We ran r²SCAN on monoclinic Hg2MgTe3 [Cc, No. 9] and found that its density is 6.42 g/cm³, its energy above competing phases is 13 meV/atom and its cohesive energy is 2.05 eV/atom.

We ran r²SCAN on tetragonal Ag8Al4Tb [I4/mmm, No. 139] and found that its density is 8.22 g/cm³, its energy above competing phases is -10 meV/atom and its states at Fermi level is 0.32 per eV per atom.

We ran r²SCAN on orthorhombic ErNiSi3 [Cmmm, No. 65] and found that its density is 6.47 g/cm³, its energy above competing phases is -15 meV/atom and its states at Fermi level is 0.24 per eV per atom.

When triclinic copper(II) hexafluorotitanate [P-1, No. 2] is calculated with r2SCAN+U+rVV10, the density is 3.89 g/cm³ and the energy above competing phases is -25 meV/atom.

We ran r²SCAN on tetragonal AuBe4Cd3P16Sn8 [I-4, No. 82] and found that its density is 4.69 g/cm³, its energy above competing phases is 52 meV/atom, its cohesive energy is 3.37 eV/atom and its states at Fermi level is 0.13 per eV per atom.

We ran r²SCAN on tetragonal B2GeMn5 [I4/mcm, No. 140] and found that its density is 7.15 g/cm³, its energy above competing phases is 53 meV/atom, its cohesive energy is 4.31 eV/atom and its states at Fermi level is 0.57 per eV per atom.

When tetragonal Ho5Te4Tl [I4/m, No. 87] is calculated with r2SCAN+rVV10, the density is 8.93 g/cm³, the energy above competing phases is -5 meV/atom and the states at Fermi level is 0.36 per eV per atom.

We ran r²SCAN on TlSbTe2 [R-3m] and found that its density is 7.05 g/cm³, its energy above competing phases is -24 meV/atom and its cohesive energy is 2.54 eV/atom. In the lab, it shows a density of 7.26 g/cm³.

When orthorhombic CaO4Sr3 [Cmmm, No. 65] is calculated with r²SCAN, the density is 4.66 g/cm³, the energy above competing phases is 27 meV/atom and the cohesive energy is 5.36 eV/atom.

When triclinic Ba4N4V [P-1, No. 2] is calculated with r²SCAN, the density is 5.30 g/cm³, the energy above competing phases is 26 meV/atom and the cohesive energy is 4.58 eV/atom.

We ran r²SCAN on LaPtGaH2 [P63/mmc] and found that its density is 9.26 g/cm³, its energy above competing phases is -4 meV/atom, its cohesive energy is 4.25 eV/atom and its states at Fermi level is 0.64 per eV per atom.

We ran r²SCAN on Sc2Hf3N4 [C2/m] and found that its density is 9.82 g/cm³, its energy above competing phases is 79 meV/atom, its cohesive energy is 6.96 eV/atom and its states at Fermi level is 0.34 per eV per atom.

We ran optB86b-vdW on rhombohedral BiSbSe2Te [R3m, No. 160] and found that its density is 6.86 g/cm³ and its energy above competing phases is -3 meV/atom.

When monoclinic AsCu4O32W8Y3 [C2, No. 5] (spin polarisation off) is calculated with HSE, the density is 7.23 g/cm³.

We ran r²SCAN on orthorhombic CuIn12O28V3 [Imm2, No. 44] and found that its density is 6.51 g/cm³, its energy above competing phases is 102 meV/atom and its cohesive energy is 4.68 eV/atom.

When monoclinic Mg2N3Nb [P2_1/c, No. 14] is calculated with r²SCAN, the density is 4.84 g/cm³, the energy above competing phases is 10 meV/atom and the cohesive energy is 5.27 eV/atom.